DFT results

We ran PBEsol on triclinic Ag2CdZn3Ga2S8 in #1 (+3% uniaxial strain along [010], other dimensions held) and found that its electron band mass is 0.14 m0.

When monoclinic Li4CoSn2S7 in #5 is calculated with WC, the net magnetization is 0.21 μB/atom.